Computed values

[r²SCAN] Ba1 Li1 P1 (space group P-6m2): ΔEf = -1.1 eV per atom